Crystal & Symmetry & Theory & Lanthanum electric field gradient (V$_{zz}$) [×10²¹ V/m²] & La-site field-gradient asymmetry parameter & La quadrupolar coupling magnitude [MHz] & Highest zero-field quadrupole resonance frequency of the La nuclei [MHz] & Nickel electric field gradient (V$_{zz}$) [×10²¹ V/m²] & Ni-site field-gradient asymmetry parameter \\
\hline
LaNiCuGa$_{2}$ & P4/nmm, No. 129 & r2SCAN & 6.63 & 0.00 & 33.0 & 7.08 & -0.93 & 0.00 \\